Simulation summary

AlGa3P2As2 (space group Pm) by AM05 (remark: doubtful: it includes the strain energy of another functional's geometry) => energy of mixing from Al2PAs and Ga2PAs in the Pmn21 structure -0.485 meV/atom